Computed values

Within HISS, Ni_{Hf} in monoclinic hafnium(IV) oxide (M_tot = 1 μ_B at q = +1, M_tot = 2 μ_B at q = 0) (remark: the same atoms are lower as another defect; the spin is unsure; the host also self-traps holes; such barriers missed their lab check, and real ones can be far lower) is found to have an Eb,p (classical, CC diagram, q = 0 before capture) of 0.04 eV and a Marcus barrier height for hole trapping at the defect with charge 0 of 0.04 eV.